Within RPBE, a single boron atom on the (111) face of palladium (remark: not checked against measurements; the slab's magnetism may be an artefact) is found to have an energy change on adsorbing an isolated atom on the surface (negative if bound) of -6.090 eV.